DFT-r2SCAN gives BAs (space group F-43m) (in compression along [111], other stresses relaxed) a compressive true stress σ_true at 23.1% compressive strain of 93.4 GPa, a compressive true stress σ_true at 23.6% compressive strain of 93.2 GPa, a compressive true stress σ_true at 24% compressive strain of 92.4 GPa, a compressive true stress σ_true at 24.5% compressive strain of 91.3 GPa, a compressive true stress σ_true at 25% compressive strain of 89.3 GPa and a compressive true stress σ_true at 26% compressive strain of 78.2 GPa.
DFT-PBEsol predicts that SiC (space group F-43m) (in compression along [110], other stresses relaxed) has a compressive true stress σ_true at 0.8% compressive strain of 3.70 GPa, a compressive true stress σ_true at 2% compressive strain of 9.60 GPa, a compressive true stress σ_true at 4% compressive strain of 20.3 GPa, a compressive true stress σ_true at 6% compressive strain of 32.1 GPa, a compressive true stress σ_true at 8% compressive strain of 45.2 GPa and a compressive true stress σ_true at 10% compressive strain of 59.4 GPa.
DFT-PBEsol gives cubic Ru (space group Fm-3m, cubic) (compressed along the [111] axis, cell otherwise free to relax) (remark: past the first instability in r2SCAN) a compressive true stress σ_true at 6% compressive strain of 45.0 GPa, a compressive true stress σ_true at 8% compressive strain of 61.6 GPa, a compressive true stress σ_true at 10% compressive strain of 77.6 GPa, a compressive true stress σ_true at 12% compressive strain of 91.7 GPa, a compressive true stress σ_true at 14% compressive strain of 100.5 GPa and a compressive true stress σ_true at 14.6% compressive strain of 100.9 GPa.
DFT-PBEsol gives cubic AlAs (space group F-43m, cubic) (compressed along the [110] axis, cell otherwise free to relax) a compressive true stress σ_true at 12% compressive strain of 16.6 GPa.